Computed values

We ran r2SCAN meta-GGA on Al3As3P2Sb2 (R3m) (remark: doubtful: it includes the strain energy of another functional's geometry) and found that its energy of formation is -0.2 eV per atom.
We ran MACE-MPA-0 (machine-learned potential) on NbS3SeW (P3m1) (remark: doubtful: it includes the strain energy of another functional's geometry) and found that its energy of formation is -0.8 eV per atom.
We ran vdW-DF-cx on In2Te3 (Cc) and found that its energy of formation is -0.3 eV per atom. Experiment gives In2Te3 (β, F-43m) a formation enthalpy of -199 kJ/mol.
When C6La (P63/mmc) is calculated with MACE-MPA-0 (machine-learned potential), the energy of formation is -0.1 eV per atom.